At the RPBE//rev-vdW-DF2 level, adsorbed SiH$_2$I$_2$ → adsorbed SiHI$_2$ + adsorbed H on Co/Si-terminated CoSi(100) bearing 3.2 Me-amd ligands per nm² (1.56 nm² cell, Me-amd: N,N'-dimethylacetamidinate) (remark: not checked against measurements; it may split as it lands; the layer rearranges into a lower form than its reference; the layer has a lower arrangement that the search missed) shows a reaction energy (each species adsorbed separately) of 0.48 eV.

At the rev-vdW-DF2 level, the elementary step CH$_3$OH* + O* ⟶ CH$_3$O* + OH* on O-precovered Ru(0001) at 9.8 O per nm² (lateral cell area: 1.02 nm²) (remark: not checked against measurements) shows a reaction energy (each species adsorbed separately) of 0.27 eV.

At the r²SCAN+rVV10 level, the reaction La-O + H2S → La-SH + H-O of one molecule with one La-O bond in amorphous La2Si2O7 (at one 2.64 Å bond picked for a low transition state and for a low product, with the attacked La bonded to 9 O, and the leaving O to 3 La at angles of 95° and 138° to the bond) (remark: this method missed its lab check on reaction energies; a learned potential made the glass; other bonds change too; the search is unsure in glasses with a metal; the attacked bond doesn't fully break) shows a reaction energy (from the free gas and the empty glass, negative if favourable) of -1.21 eV.

At the optB88-vdW//rev-vdW-DF2 level, Al(CH$_3$)$_3$* → Al(CH$_3$)$_2$* + CH$_3$* on Cp-precovered (3.0 nm⁻²) Al/Sc-terminated Al$_3$Sc(111) (lateral cell area: 2.03 nm²) (remark: this method puts whole depositions too far uphill; the surface itself rearranges; may include a further rebuilding of the surface) shows a reaction energy (each species adsorbed separately) of -0.37 eV.

At the optB88-vdW//rev-vdW-DF2 level, the Ir(100) surface reaction cyclo[CH(O)CH$_2$CH$_2$CHCHCH$_2$CH$_2$CH]* → 1,5-cyclooctadiene* + O* (cod: 1,5-cyclooctadiene) (remark: not checked against measurements) shows a reaction energy (each species adsorbed separately) of -0.61 eV.

At the optB88-vdW//rev-vdW-DF2 level, the surface reaction cyclo[C(CF$_3$)CHC(CF$_3$)OSiO](ads) → SiOC(CF$_3$)(CHC(CF$_3$)(O))(ads) on Cu(111) (remark: not checked against measurements) shows a reaction energy (each species adsorbed separately) of 0.93 eV.

At the r²SCAN on r²SCAN+rVV10 geometries level, the reaction Si-O + H2S → Si-SH + H-O of one molecule with one Si-O bond in amorphous phase of Si$_2$N$_2$O (site selected as typical, Si–O distance 1.61 Å, first shell of 1 O and 3 N for the attacked Si and 2 Si for the leaving O, Si–O–Si = 163°) (remark: the same calculation in r2SCAN+rVV10 missed its lab check on reaction energies; a learned potential made the glass; other bonds change too) shows a reaction energy (from the free gas and the empty glass, negative if favourable) of 3.24 eV.

According to rev-vdW-DF2, the reaction Ti(CH3)(NH2)Cp2* → Ti(CH3)Cp2* + NH2* on N/Ti-terminated TiN(100) (remark: this method puts whole depositions too far uphill) has a reaction energy (each species adsorbed separately) of 0.02 eV.

At the optB88-vdW//rev-vdW-DF2 level, the reaction AlHI2* → AlHI* + I* on Al-terminated D023-ZrAl3(110) (remark: this method puts whole depositions too far uphill) shows a reaction energy (each species adsorbed separately) of 0.11 eV.

According to r²SCAN+rVV10//rev-vdW-DF2, the reaction Hf(N(CH3)2)2(Cp)* → Hf(N(CH3)2)2* + (Cp)* on Si-terminated HfSi(210) (axes b < c < a) (remark: this method puts whole depositions too far uphill) has a reaction energy (each species adsorbed separately) of 0.99 eV.

According to r²SCAN+rVV10//rev-vdW-DF2, the reaction TiCl4* + SiH3* → TiCl3* + SiH3Cl* on Si/Ti-terminated C54-TiSi2(131) (axes a < b < c) (remark: this method puts whole depositions too far uphill) has a reaction energy (each species adsorbed separately) of 0.20 eV.

According to RPBE//r²SCAN+rVV10, the reaction SiH2Cl* → SiHCl* + H* (decomposition of an adsorbed fragment; the group's H moves to a surface Si atom that is two bonds from its site) at the two atoms of one dimer (Si-SiH2Cl and Si-Cl) on otherwise clean Si(001)-2×1, strained by +1.5% in its plane (2.44 nm² cell) (remark: not checked against measurements; a bare dimer is flat rather than buckled in some state; a ligand bridges two atoms, which the equation doesn't show; a state may be no true minimum; its electronic state is in doubt; on this stretched face a flat dimer may be lower; the reference surface relaxed to a lower form) has a reaction energy of 0.53 eV.

At the RPBE//rev-vdW-DF2 level, the reaction MoO(acac)2(OH)* + H* → MoO(acac)2* + H2O* on Mo(111) (acac: acetylacetonate) (remark: this method puts whole depositions too far uphill; close to its periodic image, so may depend on the cell's size) shows a reaction energy (each species adsorbed separately) of 0.68 eV.

According to r²SCAN+rVV10//rev-vdW-DF2, the surface step Si$_3$H$_8$* + Cl* → SiH$_3$SiH$_2$SiH$_2$* + HCl* on the Si/Ti-terminated (0001) face of Ti$_5$Si$_3$ (remark: not checked against measurements; run without spin, with rev-vdW-DF2's change with spin added; the program warned about an electronic state; an adsorbate has partly split) has a reaction energy (each species adsorbed separately) of 1.79 eV.

According to r²SCAN+rVV10//rev-vdW-DF2, the reaction Si(CH3)2(N(CH3)2)* → Si(CH3)(N(CH3)2)* + CH3* on W(110) (remark: not checked against measurements) has a reaction energy (each species adsorbed separately) of -0.68 eV.

According to r²SCAN+rVV10, the reaction Si-O + H2 → Si-H + H-O of one molecule with one Si-O bond in amorphous phase of Zn$_2$SiO$_4$ (at one 1.62 Å bond between the attacked Si (bonded to 4 O) and the leaving O (bonded to 1 Si and 2 Zn, at 120° and 141° to the bond), selected for its low transition state) (remark: this method missed its lab check on reaction energies; a learned potential made the glass; other bonds change too; the search is unsure in glasses with a metal; reducing the cations instead may be far more favourable; the attacked bond doesn't fully break) has a reaction energy (from the free gas and the empty glass, negative if favourable) of 0.91 eV.

At the rev-vdW-DF2 level, the reaction Rh(CH2CHCH2)(CO)2* + O* → Rh(CH2CHCH)(CO)2* + OH* on Rh(100) (remark: this method puts whole depositions too far uphill) shows a reaction energy (each species adsorbed separately) of -0.26 eV.

According to optB88-vdW//rev-vdW-DF2, the reaction ScI3* + Si* → ScI2* + SiI* on Sc/Si-terminated ScSi(010) (axes c < a < b) (remark: this method puts whole depositions too far uphill) has a reaction energy (each species adsorbed separately) of 1.48 eV.

According to RPBE//rev-vdW-DF2, the reaction Hf(CH3O)(MeCp)2(CH3)* → Hf(CH3O)(MeCp)2* + CH3* on Hf/N-terminated HfN(100) (remark: this method puts whole depositions too far uphill) has a reaction energy (each species adsorbed separately) of -0.30 eV.

According to ωB97M-V//r²SCAN+rVV10, the etch step *AlCl2 + Cl2(g) → *AlCl2-Cl + Cl (on 1 Al and 1 N), where Cl is shared with Al (Cl2 splitting its Cl-Cl bond; once the site has reacted with 2 Cl2) on clean AlN(10$\bar{1}$0) slab (A = 0.93 nm² per surface cell) (remark: not checked against measurements; other bonds change too; the product is barely a minimum; the product isn't quite the equation's) has a reaction energy (from the separated reactants to the product) of -3.20 eV.

At the rev-vdW-DF2//r²SCAN+rVV10 level, the ligand transfer F* + Al(NMe2)3 → NMe2* + AlF(NMe2)2, which hands NMe2 to a top Li atom (originally bonded to 5 F) on LiF(100) (1.18 nm² cell) (remark: not checked against measurements; a surface atom is also pulled from its site) shows a reaction energy (from the separated reactants to the adsorbed products, before desorption) of 0.84 eV.

According to rev-vdW-DF2//r²SCAN+rVV10, the reaction O-V(NEtMe)3* → O-VH(NEtMe)2* + MeN=CHMe (β-hydride elimination; following O-H* + V(NEtMe)4 → O-V(NEtMe)3* + HNEtMe; the grafted V is bonded to one O of the surface) on α-cristobalite SiO$_2$(101) surface with a single-silanol density of 4.9 nm⁻² (lateral cell area of 1.63 nm²) (remark: not checked against measurements) has a reaction energy (to the separated products) of 2.12 eV, a reaction energy (to the adsorbed products, before desorption) of 1.30 eV and a desorption energy of the gaseous product of 0.81 eV.

At the HSE06-D3(BJ)//r²SCAN+rVV10 with a CCSD(T) cluster correction level, the reaction PH2* → PH* + H* (decomposition of an adsorbed fragment; the group's H moves to a surface C atom that is two bonds from its site) at two neighbouring top atoms (C-PH2 and bare C) on diamond(111) that is otherwise H-covered (lateral cell size 0.88 nm²) (remark: not checked against measurements) shows a reaction energy of -0.94 eV.

At the optB88-vdW//rev-vdW-DF2 level, Ni(tmeda)Cl$_2$* + Al(CH$_3$)$_2$Cl* -> Ni(tmeda)Cl* + Al(CH$_3$)$_2$Cl$_2$* on the Al-terminated (10$\bar{1}$1) surface of Ni$_2$Al$_3$ (tmeda: tetramethylethylenediamine) (remark: this method puts whole depositions too far uphill) shows a reaction energy (each species adsorbed separately) of -0.33 eV.

According to RPBE//r²SCAN+rVV10, the reaction Ti(NMe2)3* → Ti(NMe2)2* + NMe2* (further dissociation; following Ti(NMe2)4 → Ti(NMe2)3* + NMe2*; the grafted Ti is bonded to three Co of the surface) on bare Co(0001) (0.84 nm² cell) (remark: not checked against measurements) has a reaction energy of 1.41 eV and a reaction energy (to the product, at the best site found) of 0.79 eV.

At the rev-vdW-DF2//r²SCAN+rVV10 level, the reaction O-H* + O-Ti(OEt)3* → (O)2Ti(OEt)2* + EtOH (later ligand exchange; following O-H* + Ti(OEt)4 → O-Ti(OEt)3* + EtOH; the grafted Ti is bonded to one O and one OH of the surface) on hydroxylated TiO$_2$ (anatase) (001), 4.7 terminal OH/nm^2 (lateral cell area of 1.28 nm²) (remark: not checked against measurements) shows a reaction energy (to the separated products) of 0.84 eV, a reaction energy (to the separated products, at the best site found) of 0.76 eV, a reaction energy (to the adsorbed products, before desorption) of 0.27 eV and a desorption energy of the gaseous product of 0.56 eV.

According to RPBE//r²SCAN+rVV10, the ligand transfer F* + SiCl4 → Cl* + SiFCl3, which hands Cl to a top Ga atom (originally bonded to 3 F and 2 O) on fluorinated beta-Ga$_2$O$_3$(010), 11.6 F/nm² (A = 1.37 nm² per surface cell) (remark: not checked against measurements; the ligand ends on another atom; the surface is metastable, as it has a lower form) has a reaction energy (from the most strongly bound state found to the separated products) of -0.39 eV.

According to r²SCAN+rVV10, the reaction CH3* + H* → CH4(g) (recombinative desorption) at two top atoms that face each other across a trough (In-CH3 and P-H) on otherwise bare InP(110) (lateral cell area of 1.47 nm²) (remark: not checked against measurements) has a reaction energy (to the separated products) of -0.47 eV, a reaction energy (to the adsorbed products, before desorption) of -0.68 eV and a desorption energy of the gaseous product of 0.21 eV.

At the RPBE//rev-vdW-DF2 level, SiHCl* → SiH* + Cl* on the Ni/Si-terminated NiSi(010) surface (lattice parameters b < a < c) (remark: not checked against measurements) shows a reaction energy (each species adsorbed separately) of -0.08 eV.

At the optB88-vdW//rev-vdW-DF2 level, the reaction Cu(cyclo[CCHCHCHCH])(P(CH3)3)* → Cu(P(CH3)3)* + cyclo[CCHCHCHCH]* on Al/Cu-terminated η2-CuAl(001) (axes b < c < a) (remark: this method puts whole depositions too far uphill) shows a reaction energy (each species adsorbed separately) of -0.29 eV.

According to RPBE//r²SCAN+rVV10, the etch step (*N)SiF3 + HF(g) → *NH + SiF4(g) (HF breaking the last Si-N back bond, with a neighbouring group of the surface as the proton's relay; once the site has reacted with 2 HF) on amorphous Si$_3$N$_4$ with NH$_2$ and NH surface densities of 4.3 and 4.3 nm⁻² (at the Si atom initially coordinated to three F at 1.57, 1.58 and 1.59 Å and one N at 1.68 Å, breaking the 1.68 Å bond, 1.16 nm² supercell) (remark: not checked against measurements; its edge-sharing tetrahedra may be unusually reactive; one patch of a glass that a learned potential made; one site of one small amorphous model; the reference surface relaxed to a lower form; the surface is metastable, as it has a lower form) has a reaction energy (from the separated reactants to the separated products) of -1.35 eV, a reaction energy (from the separated reactants to the adsorbed products, before desorption) of -1.10 eV and a desorption energy of the gaseous product of -0.25 eV.

According to optB88-vdW//rev-vdW-DF2, the formation of surface-bound Al(Me-amd) and C$_2$H$_5$ species from adsorbed Al(Me-amd)(C$_2$H$_5$) on the Al/Ru-terminated (110) facet of RuAl (Me-amd: N,N'-dimethylacetamidinate) (remark: this method puts whole depositions too far uphill) has a reaction energy (each species adsorbed separately) of 0.07 eV.